Task: estimate the r2SCAN with semicore states result for an O atom (bonded to 1 In and 2 Zn at 1.90 to 2.09 Å) in amorphous InGaZnO4 (cooled at 3 K/ps) (defect-free, quenched sample 7) (remark: such values missed their lab check; a learned potential made the glass; the sign means little, as η is near 1).
Answer: ¹⁷O quadrupole coupling C_Q (eQV_zz/h) 4.31 MHz

Task: estimate the DD-r2SCAN result for the Al interstitial in Si (net spin moment: 1 μB for charge +2, 0 μB for charge +1) (remark: such barriers missed their lab check, and real ones can be far lower).
Answer: classical barrier for hole capture at charge state +1 (configuration-coordinate diagram) 0.80 eV and nonradiative hole capture barrier in the Marcus approximation, charge state +1 before capture 0.92 eV

Task: estimate the r2SCAN+rVV10 result for a free-standing (100) slab of tetragonal (P42/nmc) HfO2 with 8 cation layers (hkl in the 3.6 × 3.6 × 5.2 Å cell setting, 3 HCl/37 Å² adsorbed on each face) (remark: not checked against measurements).
Answer: layer-averaged cation Bader charge (cation layer 1 from the surface, mean of top and bottom) 2.59 e, layer-averaged cation Bader charge (cation layer 2 from the surface, mean of top and bottom) 2.66 e, layer-averaged cation Bader charge (cation layer 3 from the surface, mean of top and bottom) 2.67 e and layer-averaged cation Bader charge (cation layer 4 from the surface, mean of top and bottom) 2.68 e

Task: estimate the optB88-vdW//r2SCAN+rVV10 result for the reaction O-H* + SiMe2(nBu)(NMe2) → O-SiMe2(nBu)* + HNMe2 (SiMe2(nBu)(NMe2) = butyl(dimethylamino)dimethylsilane) on methylated amorphous SiO2 as a model for SiOCH, with 2.8 Si–CH3 nm⁻² and 1.4 OH nm⁻² (1.45 nm² supercell) (remark: not checked against measurements; one patch of a glass that a learned potential made; the slab may have a lower form).
Answer: E(adsorbed products) − E(separated reactants) -1.82 eV, net reaction energy with reactants and products at infinite separation -1.47 eV and desorption energy of the gaseous by-product 0.35 eV

Q: What does optB88-vdW//r2SCAN+rVV10 give for the reaction Hf(NMe2)4 → C8H23HfN4* + H* (by C-H scission; Hf(NMe2)4 = tetrakis(dimethylamido)hafnium) at a full inhibitor layer of benzotriazole (bound by benzotriazole → C6H5N3*; 2.0 per nm²) on bare (110) face of tungsten (1.48 nm² supercell) (remark: not checked against measurements)?
A: The energy of the transition state with respect to the separated reactants is -0.33 eV, the activation energy Ea referenced to the adsorbed state is 0.92 eV, the transition-state destabilization by the inhibitor (positive if raised), inhibited minus uninhibited surface at their respective best sites is 2.60 eV and the E(adsorbed products) − E(separated reactants) is -0.71 eV.

Q: What does HSE06 give for Ge migration by the interstitial mechanism in monoclinic ZrO2 (P21/c) (path: the lowest for long-range travel within one plane, charge +4) (remark: a rival form or path lies close; not checked against measurements)?
A: The migration volume (positive if pressure raises the barrier) is -0.4 Å³, the biaxial strain sensitivity of the activation energy for migration, (001) plane, tension positive is -96 meV/% and the dE_m/dε (uniaxial stress ∥ [100], tensile ε > 0) is 99 meV/%.

Task: estimate the a mean-field microkinetic model on r2SCAN+rVV10//rev-vdW-DF2 (worse than guessing on published processes) result for thermal ALD of Ru on Ru(0001) from Ru(C6H6)(tmm), then O3, then H2 (doses: 10 Pa for 2 s then 100 Pa for 10 s then 100 Pa for 10 s, with 5 s purges, tmm: trimethylenemethane) (remark: this model missed its lab check; the model has no sink for the precursor's carbon, so any that stays limits growth; no sign that the precursor is stable).
Answer: upper edge of the ALD window within the scanned range of 50 to 400 °C 400 °C

Q: What does B3LYP-D4/C-PCM with 12 explicit outer waters give for aqueous-phase [FeCl3(H2O)3]− (quintet complex with an octahedral structure)?
A: The average iron–chlorine bond length is 2.577 angstrom, the d_avg(Fe–OH₂) is 2.161 angstrom, the no. of H-bonds donated to outer H₂O is 6 and the number of hydrogen bonds donated to the solute by outer-shell water molecules is 9.